DFT results

formula	space group	functional	E$_{form}$ [eV per atom]
trigonal Ga$_6$PdCa$_2$	P-3m1, trigonal	DFT-r2SCAN	-0.51
tetragonal Au$_6$CuPd	P4/mmm, tetragonal	DFT-r2SCAN	-0.06
IrPdZnAl	P4mm	DFT-r2SCAN	-0.74
orthorhombic Nd$_3$SbO$_7$	Cmcm, orthorhombic	DFT-r2SCAN	-3.10
LuScO3	P63cm	DFT-r2SCAN	-3.81
monoclinic ZrMnSe$_4$	C2/m, monoclinic	r2SCAN+rVV10	-1.06
orthorhombic CrAg$_3$S$_4$	Pmn2$_1$, orthorhombic	DFT-r2SCAN	-0.30
FrCaI3	P63/mmc	r2SCAN+rVV10	-1.82
tetragonal Ir$_6$CrW	P4/mmm, tetragonal	DFT-r2SCAN	-0.31
rhombohedral Ru$_2$K$_3$O$_6$	R3, rhombohedral	DFT-r2SCAN	-1.47
monoclinic Bi$_2$Mg$_2$Sr	C2/m, monoclinic	r2SCAN+rVV10	-0.66
hexagonal In$_3$RhMg$_3$Ge$_2$	P-62m, hexagonal	DFT-r2SCAN	-0.25
tetragonal CuPtFe$_2$	I4/mmm, tetragonal	DFT-r2SCAN	-0.14
tetragonal Cs$_4$GeSe$_4$	P4$_2$/nmc, tetragonal	r2SCAN+rVV10	-1.22
MoRu2Zn	Fm-3m	DFT-r2SCAN	-0.11
C14H14N4S4	C2/c	r2SCAN+rVV10	0.04
Li3Pd3Zn2	R3m	DFT-r2SCAN	-0.49
orthorhombic In$_4$S$_3$	Pnnm, orthorhombic	r2SCAN+rVV10	-0.58
monoclinic Y$_9$La$_{10}$S$_{27}$	C2/m, monoclinic	DFT-r2SCAN	-2.50
CrCo3P4	Pm	DFT-r2SCAN	-0.51
triclinic IrLaO$_5$	P-1, triclinic	DFT-r2SCAN	-1.65
C22H27CoO6Ti	P1	r2SCAN+rVV10	-0.29
monoclinic CoAgF$_4$	P2$_1$/c, monoclinic	r2SCAN+U	-1.86
monoclinic Zn$_2$Ag$_3$Pd$_4$	C2/m, monoclinic	DFT-r2SCAN	-0.25
LaSrS₂F	P4/nmm	DFT-r2SCAN	-2.94
triclinic Dy$_2$CuS$_2$O$_{14}$Te$_2$	P-1, triclinic	r2SCAN+U	-2.10
orthorhombic Bi$_2$AuPd$_2$	Immm, orthorhombic	DFT-r2SCAN	-0.15
EuYPd2	Amm2	DFT-r2SCAN	-0.79
FePd8Pt2	C2/m	DFT-r2SCAN	-0.09
orthorhombic Ba$_3$PN	Pmc2$_1$, orthorhombic	r2SCAN+rVV10	-0.95
rhombohedral BiBaO$_3$	R-3, rhombohedral	DFT-r2SCAN	-1.86
monoclinic VNi$_2$Ge	P2$_1$/m, monoclinic	DFT-r2SCAN	-0.24